First-principles data

## SnTiO$_3$ (Amm2)
MACE-MPA-0 (machine-learned potential) results
lowest optical phonon frequency at Γ (imaginary shown as negative): 24.58 cm^-1

## CrGaF$_6$ (R-3)
MACE-MPA-0 (machine-learned potential) results
lowest optical phonon frequency at Γ (imaginary shown as negative): 116.9 cm^-1

## SrV10O15 (Cmce), +2% uniaxial strain along [010]
PBEsol results
lowest optical phonon frequency at Γ (imaginary shown as negative): -34.11 cm^-1

## Pb$_2$Cd$_2$S$_3$Te (P4mm)
MACE-MPA-0 (machine-learned potential) results
lowest optical phonon frequency at Γ (imaginary shown as negative): -109.6 cm^-1

## LaCrRh$_6$ (P4/mmm)
MACE-MPA-0 (machine-learned potential) results
lowest optical phonon frequency at Γ (imaginary shown as negative): 69.90 cm^-1

## C$_6$H$_{14}$O$_5$ (C2), at 4.5 GPa
rVV10 results
lowest optical phonon frequency at Γ (imaginary shown as negative): 69.21 cm^-1

## Ti$_3$CoIr$_2$Si$_3$ (P3m1)
MACE-MPA-0 (machine-learned potential) results
lowest optical phonon frequency at Γ (imaginary shown as negative): 22.19 cm^-1

## TaFeNi$_2$ (Amm2)
PET-OMat-S (machine-learned potential) results
lowest optical phonon frequency at Γ (imaginary shown as negative): 77.09 cm^-1

## In$_4$Ga$_2$Se$_5$S (P3m1)
PET-MAD-S 1.6+D3(BJ) (machine-learned potential) results
lowest optical phonon frequency at Γ (imaginary shown as negative): 15.64 cm^-1

## K$_2$O, 2D slab, on the lattice of Tl2O
PBEsol results
lowest optical phonon frequency at Γ (imaginary shown as negative): 138.1 cm^-1

## TaVCo (P4/nbm)
MACE-MPA-0 (machine-learned potential) results
lowest optical phonon frequency at Γ (imaginary shown as negative): 54.37 cm^-1

## Ta$_8$Mo (I4/mmm)
PBEsol results
lowest optical phonon frequency at Γ (imaginary shown as negative): 80.96 cm^-1

## In$_2$SnTe (I-42d)
PBEsol results
lowest optical phonon frequency at Γ (imaginary shown as negative): 31.85 cm^-1

## PdIn$_2$ (Fm-3m)
HSE06 results
lowest optical phonon frequency at Γ (imaginary shown as negative): 127.0 cm^-1

## Cd$_2$ZnS$_2$Te (P3m1)
PET-OMat-S (machine-learned potential) results
lowest optical phonon frequency at Γ (imaginary shown as negative): 33.57 cm^-1

## C$_{20}$H$_{20}$F$_6$O$_4$PS$_{12}$ (P-1), at 3 GPa
rVV10 results
lowest optical phonon frequency at Γ (imaginary shown as negative): 44.19 cm^-1